Simulation summary

At the r2SCAN ΔSCF on HSE06 geometries level, a Si atom (bonded to 1 F at 1.61 Å and 3 Si at 2.34 to 2.42 Å; bonded to the added F; 0.7 Å into the Si from the interface) at a Si dangling bond (backed by three Si, a model of the Pb1 centre) with added F (charge 0; at the interface) in a stack of SiO2 on (001)-oriented Si (remark: atoms' shifts narrowly missed their lab check; one small model of the interface; the frozen core made Si's shifts 12% too large in test molecules) shows a core-level Si 2p binding-energy shift (relative to the same atom without the defect) of 1.01 eV.